First-principles data

Crystal, Space group, System, Method, Remark, Result
monoclinic Ca4HgMnO6, C2/m, -, DFT-HSE06, -, maximum atom-resolved spin moment 4.412 μ_B
rhombohedral ordered Mg0.5Cd0.5In2O4, R3m, "neutral indium monovacancy (4-fold site), relative to the pure elements, supercell of 28 atoms", DFT-HSE06, doubtful: it includes the strain energy of another functional's geometry, defect formation energy 9.07 eV
tetragonal Ca4PbTe5, I4/mmm, "(110) surface plane, t_film = 9.5 Å", DFT-HSE06, -, average distance from each atom to its closest neighbor 3.138 Å; z_max − z_min of the slab's atomic positions 6.539 Å; smallest interatomic separation 3.083 Å
monoclinic C3Cr2La2, C2/m, "copper dopant on a chromium site, 1 of 8 replaced", DFT-HSE06, -, density of states N(E) averaged over approximately E_F ± 0.4 eV 0.421 states/eV per atom
triclinic CdGe2O5, P-1, "(100) surface plane, t_film = 9.7 Å", MACE-MPA-0 (machine-learned potential), doubtful, surface energy σ 0.93 J m-2
tetragonal NiOTe, P4/nmm, -, DFT-HSE06, doubtful: it relaxed to a cell whose proportions differ from the given one's by over 8%, density of states N(E) averaged over approximately E_F ± 0.4 eV 0.128 states/eV per atom
RuNi3Cu2, P3m1, "(11-20) surface, 5.1 Å film", DFT-PBEsol, -, average distance from each atom to its closest neighbor 2.392 Å; z_max − z_min of the slab's atomic positions 3.682 Å; smallest interatomic separation 2.350 Å
triclinic CLa6N2, P-1, "(110) surface plane, t_film = 6.2 Å", DFT-PBEsol, -, average distance from each atom to its closest neighbor 2.410 Å; z_max − z_min of the slab's atomic positions 4.785 Å; smallest interatomic separation 2.328 Å
triclinic Mo3ReS6Te2, P1, "chlorine dopant on a sulfur site (site 6 of 6), 1 of 12 replaced", PET-OMAD-S (machine-learned potential), doubtful: it includes the strain energy of another functional's geometry, ΔE_sub 0.80 eV
cubic FeTa, Pm-3m, "(110) surface plane, t_film = 8.6 Å", EAM (force field), -, surface energy σ 2.34 J m-2
tetragonal CuNi3, P4/mmm, -, PET-OMat-S (machine-learned potential), -, atomic volume 11.0 Å³/atom
hexagonal Fe3Si, P63/mmc, "(0001) surface plane, t_film = 8.1 Å", DFT-r2SCAN, doubtful, E_vac − E_F 4.84 eV